Task: estimate the HSE06 on r2SCAN geometries result for an O atom (bonded to 1 In, 1 Ga and 2 Zn; 3.80 Å from the defect) at interstitial H (charge -1; as H on metal; nearest metals Zn at 1.7 Å, Ga at 1.8 Å, Zn at 2.2 Å, Ga at 2.9 Å and Ga at 3.1 Å) in low-density amorphous structure of InGaZnO4 at 5.53 grams per cubic centimetre (remark: such values missed their lab check; a learned potential made the glass; usually not the lowest form at this charge).
Answer: electric quadrupole coupling constant C_Q of the O-17 nucleus 3.75 MHz